First-principles data

Calculations on W2Mo2S3Se5 [#156] (under biaxial strain of +1.5% in the (0001) plane, other dimensions fixed) with GFN1-xTB (tight binding) yield a calculated direct band gap of 0.634 eV.